Calculations on Li2MgZrTe4 (P2/m) with r2SCAN+rVV10 yield a DOS at the Fermi level (SOC included) of 0.014 per eV per atom.
With DFT-r2SCAN, we obtain for CaMg2Au (Cmcm) a DOS at the Fermi level (SOC included) of 0.45 per eV per atom.